Calculated properties

| Formula | Space group | Theory | V/N [Å³ per atom] |
|---|---|---|---|
| Al<sub>2</sub>HfPd<sub>9</sub> | P4/mmm, no. 123 | DFT (r2SCAN) | 14.9 |